Calculated properties

Formula & System & Functional & Shortest bond from adsorbate Cl to surface Si [Å] \\
\hline
Cl_ad on the Si-terminated NiSi2(111) slab already bearing 5.2 CH3 adsorbates per nm² & 1.15 nm² cell & rev-vdW-DF2 & 2.15 \\